DFT results

## Ir$_6$WTa (space group P$\bar{6}$m2), neutral missing Ir atom (v$_{\mathrm{Ir}}$) (site 1 of 2), calculated in a cell of 24 atoms
r²SCAN+SOC results
N(E) within ~0.4 eV of E$_F$: 0.458 states/eV per atom